crystal; system; functional; remark; oxygen–hafnium bond length [Å]; length of the O-Hf bond to the adsorbed species [Å]
hydroxylated m-HfO2(-111) with terminal and bridging OH coverages of 2.3 and 2.3 nm⁻²; "surface O atom (bonded to Hf, and to Hf of the adsorbate; level with the adsorbate-free surface's top heavy atom) beside the adsorbed product of the step O-H* + O-Hf(OtBu)3* → (O)2Hf(OtBu)2* + tBuOH (earlier: Hf(OtBu)4 binds at O-H and loses OtBu as tBuOH), surface coverage 0.76 nm⁻²"; r2SCAN+rVV10; the product may have lower forms; 2.00; 1.92